Computed values

crystal; case; functional; remark; Bi-projected weight of the conduction-band edge [%]; exchange splitting of the conduction band minimum (minority minus majority spin) [eV]
Bi-doped 4H-SiC (P6₃mc, 1.0×10²¹ cm⁻³, 2.08% of Si sites substituted); neutral dopant in a periodic supercell, quasi-cubic site with 4 C neighbors, undoped r2SCAN lattice parameters, 3m site symmetry, without SOC; TASK on r2SCAN geometries; "not checked against measurements; another form is close in energy, and other methods may prefer it"; 6.0; 0.011